Simulation summary

Within DFT-PBEsol, the tetragonal AuCuAl4 (100) surface (I422, no. 97) (slab thickness = 6.1 Å) is found to have a specific surface energy of 1.25 J m⁻².

Within DFT-r2SCAN, the orthorhombic Ru3NiPt2Al6 (010) surface (Cmmm, no. 65) (slab thickness = 6.4 Å) is found to have a specific surface energy of 1.89 J m⁻².

Within SevenNet-l3i5+D3(BJ) (machine-learned potential), the NaCl-type RbBr (110) surface (slab thickness = 12.4 Å) is found to have a specific surface energy of 0.27 J m⁻².

Within BLYP, the (0001) surface of geikielite (MgTiO3) (R-3) (4.6 Å film) (remark: doubtful: it includes the strain energy of another functional's geometry) is found to have a specific surface energy of 1.01 J m⁻².

Within optB88-vdW, the tetragonal Hf2PtCu (110) surface (P4/mmm, no. 123) (slab thickness = 9.4 Å) (remark: doubtful: it includes the strain energy of another functional's geometry) is found to have a specific surface energy of 1.81 J m⁻².

the fcc Au (001) surface (slab thickness = 10.3 Å) was studied in DFT-r2SCAN, where its specific surface energy equals 1.04 J m⁻². In the lab, Au (Fm-3m) shows a mean surface energy of 1.39 J/m² (polycrystal).

the B2 TiRu (110) surface (slab thickness = 6.5 Å) was studied in PET-MAD-S 1.6 (machine-learned potential), where its specific surface energy equals 2.88 J m⁻².

The (10-10) surface of PbS (P63mc) (14.2 Å film) was studied in PET-OMAD-S (machine-learned potential) (remark: doubtful), where its specific surface energy equals 0.34 J m⁻².

Within DFT-PBEsol, the anatase HfO2 (001) surface (slab thickness = 13.1 Å) is found to have a specific surface energy of 1.37 J m⁻².

the zinc-blende CdSe (110) surface (slab thickness = 6.5 Å) was studied in PET-OMAD-S (machine-learned potential), where its specific surface energy equals 0.37 J m⁻².

the α-Al2O3 (10-11) surface (slab thickness = 6.0 Å) was studied in rigid-ion Morse (force field), where its specific surface energy equals 2.23 J m⁻². Measurements on Al2O3 (R-3c) find a mean surface energy of 1 J/m² (from equilibrium with liquid nickel, sessile drop).

Within PET-MAD-S 1.6 (machine-learned potential), the cubic ZnS (110) surface (slab thickness = 3.8 Å) is found to have a specific surface energy of 0.46 J m⁻².

the beta-Sn-type InSb (100) surface (slab thickness = 17.4 Å) was studied in DFT (LDA), where its specific surface energy equals 0.56 J m⁻².

the tetragonal MoGeSi (110) surface (I4mm, no. 107) (slab thickness = 6.8 Å) was studied in DFT-PBE (remark: doubtful: it includes the strain energy of another functional's geometry), where its specific surface energy equals 1.90 J m⁻².

Within DFT-PBE, the orthorhombic ordered In0.5Ga0.5As0.5Sb0.5 (100) surface (Pmm2, no. 25) (slab thickness = 10.9 Å) is found to have a specific surface energy of 0.39 J m⁻².

Within r2SCAN+D3(BJ)+SOC, the (100) surface of ThRu2Ge2 (I4/mmm) (6.4 Å film) (remark: doubtful: it includes the strain energy of another functional's geometry) is found to have a specific surface energy of 2.33 J m⁻².

Within PET-MAD-S 1.6 (machine-learned potential), the orthorhombic NbMo (100) surface (Cmmm, no. 65) (slab thickness = 6.5 Å) is found to have a specific surface energy of 3.00 J m⁻².

The (100) surface of PtNiGeSi (Pmn21) (7.1 Å film) was studied in PET-OMat-S (machine-learned potential), where its specific surface energy equals 1.32 J m⁻².

Within PET-OMat-S (machine-learned potential), the hexagonal FeCo2 (11-20) surface (P-6m2, no. 187) (slab thickness = 3.7 Å) is found to have a specific surface energy of 2.47 J m⁻².

the monoclinic Au2Cu5 (100) surface (C2/m, no. 12) (slab thickness = 4.4 Å) was studied in DFT-PBEsol, where its specific surface energy equals 1.48 J m⁻².

Within MACE-MPA-0 (machine-learned potential), the rhombohedral ordered AgTa0.5Nb0.5O3 (11-20) surface (R-3, no. 148) (slab thickness = 10.9 Å) is found to have a specific surface energy of 0.52 J m⁻².

the tetragonal Mg2Ni (101) surface (I4/mcm, no. 140) (slab thickness = 5.9 Å) was studied in MACE-MPA-0 (machine-learned potential), where its specific surface energy equals 0.98 J m⁻².

Within PET-OMat-S (machine-learned potential), the rhombohedral PdGa2Al2Ge (11-20) surface (R3m, no. 160) (slab thickness = 8.6 Å) is found to have a specific surface energy of 0.69 J m⁻².

Within DFT-PBEsol, the (110) surface of HfZrN2 (P4/mmm) (4.5 Å film) is found to have a specific surface energy of 1.70 J m⁻².

Within DFT-PBE, the monoclinic NbVO5 (010) surface (Cm, no. 8) (slab thickness = 9.2 Å) (remark: doubtful: it includes the strain energy of another functional's geometry) is found to have a specific surface energy of 0.57 J m⁻².

the rock-salt SrO (001) surface (Fm-3m, no. 225) (slab thickness = 15.4 Å) was studied in DFT-r2SCAN (remark: doubtful: it includes the strain energy of another functional's geometry), where its specific surface energy equals 0.61 J m⁻².

Within DFT (LDA), the orthorhombic ordered In0.5Ga0.5S0.5Te0.5 (100) surface (Pmn21, no. 31) (slab thickness = 4.1 Å) (remark: doubtful: it includes the strain energy of another functional's geometry) is found to have a specific surface energy of 0.26 J m⁻².

the B1 TiC (001) surface (slab thickness = 12.9 Å) was studied in DFT-PBEsol, where its specific surface energy equals 1.86 J m⁻². In the lab, TiC (Fm-3m) shows a mean surface energy of 1.19 J/m² (face).

the hexagonal Be2YN2Br (11-20) surface (P-6m2, no. 187) (slab thickness = 6.3 Å) was studied in PET-OMat-S (machine-learned potential) (remark: doubtful: the cells may differ in a second way, such as a distortion that only some of them made, so their differences needn't come from the stated change), where its specific surface energy equals -0.57 J m⁻².

Within DFT-PBEsol, the orthorhombic Al3AsSb2 (010) surface (Imm2, no. 44) (slab thickness = 19.0 Å) (remark: doubtful: it includes the strain energy of another functional's geometry) is found to have a specific surface energy of 0.61 J m⁻².

the trigonal Te (10-11) surface (slab thickness = 14.8 Å) was studied in DFT-PBEsol, where its specific surface energy equals 0.35 J m⁻².

the orthorhombic TiSiO4 (100) surface (Cmmm, no. 65) (slab thickness = 15.6 Å) was studied in DFT-PBE (remark: doubtful: it includes the strain energy of another functional's geometry), where its specific surface energy equals 0.62 J m⁻².